Calculated properties

Fe$_{2}$OS (No. 166)
functional: vdW-DF
remark: not the ground state
net magnetic moment: 1.90 μB/atom

perovskite SrVO$_{3}$
functional: PBEsol
net magnetic moment: 0.00 μB/atom

Fe$_{4}$Ni (No. 139)
functional: PBEsol
net magnetic moment: 2.06 μB/atom
observed: Fe0.8Ni0.2 (alloy): saturation moment per atom 2.22 μB

Co2GeSi (P4/mmm)
functional: SCAN
net magnetic moment: 0.38 μB/atom

Cr$_{2}$HfTiN$_{4}$ (No. 10), +1.2% shear, axes [100] and [010]
functional: PBE
net magnetic moment: 0.51 μB/atom

CrFe$_{4}$ (No. 12), +2.4% uniaxial strain parallel to [001]
functional: PBEsol
remark: doubtful
net magnetic moment: 1.63 μB/atom

Nb$_{6}$Mn$_{16}$Ge$_{7}$ (No. 225)
functional: PBE
net magnetic moment: 0.31 μB/atom

CoBr2, sheet
functional: PBEsol
remark: not the ground state
net magnetic moment: 0.94 μB/atom

MnTiO$_{3}$-II, (0001)-plane biaxial strain: -2.25%
functional: LDA
net magnetic moment: 0.00 μB/atom

Fe$_{3}$Co$_{2}$Mn (No. 164), (0001)-plane biaxial strain: +0.5%
functional: revPBE
net magnetic moment: 2.14 μB/atom

MnN (No. 119), (001)-plane biaxial strain: +1.5%
functional: WC
net magnetic moment: 0.00 μB/atom

FeCo$_{2}$Te$_{4}$ (No. 12)
functional: r2SCAN+rVV10
net magnetic moment: 0.36 μB/atom

Co2Cu (I4/mcm), at 12 GPa
functional: PBEsol
net magnetic moment: 1.11 μB/atom

HfTiV$_{2}$O$_{8}$ (No. 3), pressure: 3 GPa
functional: r2SCAN
net magnetic moment: 0.17 μB/atom

RbCeOSe (No. 25), (001)-plane biaxial strain: +3.6%
functional: PBEsol
net magnetic moment: 0.25 μB/atom

InMnF$_{4}$ (No. 140)
functional: r2SCAN
net magnetic moment: 0.67 μB/atom